{"formula": "Ca8Mn8VSi7O32", "sg": "Cm", "xc": "HSE", "remark": "the magnetic order is undecided", "magnetic moment [μB per atom]": 0.02}
{"formula": "Mg3ZnS4", "sg": "Pmn21", "xc": "r²SCAN+rVV10", "magnetic moment [μB per atom]": 0.00}
{"formula": "double perovskite Sr2YTaO6", "xc": "r²SCAN+rVV10", "magnetic moment [μB per atom]": 0.00}
{"formula": "O3-NaCoO2", "xc": "r²SCAN+rVV10", "magnetic moment [μB per atom]": 0.00}